compound & system & theory & remark & spin-up resistance-area product [fΩ m²] & spin-down areal resistance [fΩ m²] \\
\hline
NiAl (CsCl structure) Σ3 (112)[1$\bar{1}$0] STGB containing Co substituted for Ni & 1.24 solute atoms/nm² & r2SCAN + Landauer transport & this method missed its lab check on pure metals' clean boundaries; the solute hardly binds there; the solute's site lies off the boundary plane; the functionals differ widely on the added resistance; what a magnetic solute adds depends strongly on the functional; the functionals differ on the solute's moment; may not be converged & 0.586 & 0.918 \\